Simulation summary

Compound & Symmetry & Case & Theory & Energy relative to the unstrained cell [meV/atom] & Mean in-plane stress, positive in tension [GPa] \\
\hline
GeSi15 & Amm2 & +1% biaxial strain in the (010) plane & CHGNet 0.3.0 (machine-learned potential) & 1.243 & 0.956 \\
orthorhombic InGaPAs & Pmm2 & +0.5% equibiaxial strain in (100) & GGA-PBE & 0.447 & 0.597 \\